DFT results

orthorhombic MnFe2Co3 [Cmmm], (0 1 0) surface plane, 12.0 Å film; DFT (PBEsol); magnetic moment per atom 2.14 μB/atom
monoclinic CuNiO2 [C2/m]; DFT (PBEsol) (remark: doubtful: it relaxed to a cell whose proportions differ from the given one's by over 8%); magnetic moment per atom 0.24 μB/atom
tetragonal WCo2Ni [I-4m2]; PBEsol+SOC; magnetic moment per atom 0.27 μB/atom
ilmenite-type NiTiO3, (11-20) surface plane, 10.0 Å film; HISS (remark: not the ground state); magnetic moment per atom 0.40 μB/atom
monoclinic WMoVSe6 [Cm], 2D form, 2 layers; BEEF-vdW; magnetic moment per atom 0.10 μB/atom
tetragonal CrIr [P4/mmm], (1 1 0) surface plane, 5.6 Å film; PBEsol+SOC (remark: doubtful: the cells may be in different spin or electronic states, so their differences needn't come from the stated change); magnetic moment per atom 0.48 μB/atom
Fe4ZnGa [C2/m]; HSE06 hybrid DFT; magnetic moment per atom 1.72 μB/atom
cubic Mn3CrPt12 [Im-3m]; DFT (PBEsol); magnetic moment per atom 0.94 μB/atom
orthorhombic TlFeBr3 [Pnma], (0 1 0) surface plane, 7.6 Å film; DFT (PBEsol); magnetic moment per atom 0.80 μB/atom
orthorhombic Pt6Ni5Zn [Immm], (0 0 1) surface plane, 11.4 Å film; r2SCAN meta-GGA; magnetic moment per atom 0.54 μB/atom
orthorhombic Co2Pt2Cu [Imm2], (0 1 0) surface plane, 5.4 Å film; DFT (PBEsol); magnetic moment per atom 0.88 μB/atom
orthorhombic Ca2MnO4 [Pbam]; HSE06 hybrid DFT; magnetic moment per atom 0.43 μB/atom
tetragonal GdAu2Si2 [I4/mmm]; HSE06 hybrid DFT; magnetic moment per atom 1.41 μB/atom
tetragonal Sc3CoCu2 [P4/mmm], (1 1 0) surface plane, 8.9 Å film; r2SCAN+rVV10; magnetic moment per atom 0.07 μB/atom
hexagonal GdGa2 [P6/mmm], (11-20) surface plane, 6.3 Å film; PBEsol+SOC; magnetic moment per atom 2.40 μB/atom
NiPt, (001) film, about 8 Å thick; r2SCAN meta-GGA; magnetic moment per atom 0.66 μB/atom